Simulation summary

When ScMoO₂ in R3̄m is calculated with HISS, the DOS near EF (about ±0.2 eV) is 0.409 states/eV per atom and the mean magnitude of the group velocity on the Fermi surface is 5.494 10⁵ m/s.

When a Fe-for-Mg substitution in Ca₃MgN in Pm3̄m (site fraction 1/8) is calculated with r2SCAN+rVV10 (remark: doubtful: the cells may be in different spin or electronic states, so their differences needn't come from the stated change), the substitution energy E_sub is 1.3 eV.